monoclinic sodium lithium rhodium oxide Na2LiRh3O6 (C2/m, monoclinic), O-site P (PO) (site 2 of 2), 1/18 substitution / DFT-PBE / net spin moment of the cell: 0.999 μB / largest spin moment on one atom: 0.123 μB